Ni$_{3}$Au$_{2}$Cd$_{3}$ (Pmmm) was studied in PBE, where its electronic DOS in a window of about ±0.4 eV centered on the Fermi energy equals 0.599 states/eV per atom.
Within PBE, a neutral silicon antisite on the iron site in full-Heusler Co$_{2}$FeSi (32 atoms per supercell) (remark: doubtful) is found to have an electronic DOS in a window of about ±0.4 eV centered on the Fermi energy of 0.717 states/eV per atom and a spin polarization near E$_{F}$ of -46.10 %.
O substituting for N (site 3 of 3) in Zr6CN3 (R3) (1 in 9) was studied in PBE, where its electronic DOS in a window of about ±0.4 eV centered on the Fermi energy equals 0.518 states/eV per atom.
Within PBEsol, manganese substituting for titanium in TiTaC$_{2}$ (R$\bar{3}$m) (site fraction 1/7) is found to have an electronic DOS in a window of about ±0.4 eV centered on the Fermi energy of 0.326 states/eV per atom, a spin polarization near E$_{F}$ of -3.16 %, a total magnetic moment per cell of 1.719 Bohr magnetons and a maximum local spin moment of 1.980 Bohr magnetons.
WTe2 (Pmn21) was studied in PBEsol, where its electronic DOS in a window of about ±0.4 eV centered on the Fermi energy equals 0.295 states/eV per atom.
Antimony substituting for silicon in C54-TiSi$_{2}$ (6.25% Sb-doped, under +2.4% (001) epitaxial strain) was studied in r²SCAN, where its electronic DOS in a window of about ±0.4 eV centered on the Fermi energy equals 0.314 states/eV per atom.
Within PBE, antimony substituting for silicon (site 5 of 5) in Si$_{5}$Ge$_{2}$Sn$_{3}$ (Cm) (20% Sb doping) is found to have an electronic DOS in a window of about ±0.4 eV centered on the Fermi energy of 0.302 states/eV per atom.
MnPtGa (P6$_{3}$/mmc) was studied in LDA, where its electronic DOS in a window of about ±0.4 eV centered on the Fermi energy equals 0.596 states/eV per atom, its spin polarization near E$_{F}$ equals -23.25 % and its maximum local spin moment equals 3.005 Bohr magnetons.
A neutral Si vacancy (site 3 of 5) in Co3Ni2Si10 (C2/m) (45-atom cell) was studied in PBEsol, where its electronic DOS in a window of about ±0.4 eV centered on the Fermi energy equals 0.297 states/eV per atom.
Within PBEsol, oxygen substituting for nitrogen in Hf$_{2}$CN (P4/mmm) (site fraction 1/8) is found to have an electronic DOS in a window of about ±0.4 eV centered on the Fermi energy of 0.231 states/eV per atom.
Within PBE+rVV10L, NaAg$_{3}$F$_{4}$ (Pm$\bar{3}$m) (remark: doubtful) is found to have an electronic DOS in a window of about ±0.4 eV centered on the Fermi energy of 0.096 states/eV per atom.
B33 ZrNi (Cmcm) was studied in PBE, where its electronic DOS in a window of about ±0.4 eV centered on the Fermi energy equals 0.849 states/eV per atom.
Within r²SCAN, a neutral molybdenum vacancy in MoSiC$_{2}$ (P6$_{3}$mc) (32 atoms per supercell) is found to have an electronic DOS in a window of about ±0.4 eV centered on the Fermi energy of 0.379 states/eV per atom.
Within PW91, TiNbCo6 (P4/mmm) is found to have an electronic DOS in a window of about ±0.4 eV centered on the Fermi energy of 1.146 states/eV per atom.
Ni5Pd3Si2Ge6 (Pm) was studied in r²SCAN, where its electronic DOS in a window of about ±0.4 eV centered on the Fermi energy equals 0.319 states/eV per atom and its mixing energy relative to Pd$_{4}$SiGe$_{3}$ and Ni$_{4}$SiGe$_{3}$ in the P21/m structure equals 29.32 meV/atom.
Within revTPSS, silver substituting for platinum (site 3 of 3) in Pt$_{8}$In$_{2}$As (P4/mmm) (6.25% Ag doping) is found to have an electronic DOS in a window of about ±0.4 eV centered on the Fermi energy of 0.364 states/eV per atom.
Within vdW-DF-C09, antimony substituting for platinum in TiPtS$_{2}$Se$_{2}$ (P$\bar{3}$m1) (site fraction 1/4) (remark: doubtful) is found to have an electronic DOS in a window of about ±0.4 eV centered on the Fermi energy of 0.295 states/eV per atom.
Within r²SCAN, zirconium substituting for hafnium (site 1 of 2) in Hf$_{3}$VN$_{4}$ (R$\bar{3}$m) (8.33% Zr doping) (remark: doubtful: the cells may differ in a second way, such as a distortion that only some of them made, so their differences needn't come from the stated change) is found to have an electronic DOS in a window of about ±0.4 eV centered on the Fermi energy of 0.356 states/eV per atom.
Within TPSS, FePt$_{2}$Ni (Pmm2) is found to have an electronic DOS in a window of about ±0.4 eV centered on the Fermi energy of 0.868 states/eV per atom, a spin polarization near E$_{F}$ of -49.83 % and a maximum local spin moment of 3.010 Bohr magnetons.
W$_{2}$Mo (P$\bar{3}$m1) was studied in LDA, where its electronic DOS in a window of about ±0.4 eV centered on the Fermi energy equals 0.530 states/eV per atom.
CdZnO$_{2}$ (R$\bar{3}$m) was studied in r²SCAN (remark: doubtful: the average over energy may be far from the value at the Fermi level itself, and can even change the other way), where its electronic DOS in a window of about ±0.4 eV centered on the Fermi energy equals 0.007 states/eV per atom.
A neutral gallium vacancy (3-fold site) in AuGa$_{8}$Sb (C2) (30 atoms per supercell) was studied in revPBE, where its electronic DOS in a window of about ±0.4 eV centered on the Fermi energy equals 0.397 states/eV per atom.
A neutral silicon vacancy (next to 3 Mo, 2 Nb and 9 Si) in Nb$_{2}$MoSi$_{6}$ (C222) (36 atoms per supercell) was studied in optB88-vdW, where its electronic DOS in a window of about ±0.4 eV centered on the Fermi energy equals 0.353 states/eV per atom.
Tantalum substituting for iridium in CaIrO$_{3}$ (Cmcm) (site fraction 1/6) was studied in PBE, where its electronic DOS in a window of about ±0.4 eV centered on the Fermi energy equals 0.369 states/eV per atom, its spin polarization near E$_{F}$ equals -14.51 % and its maximum local spin moment equals 0.519 Bohr magnetons.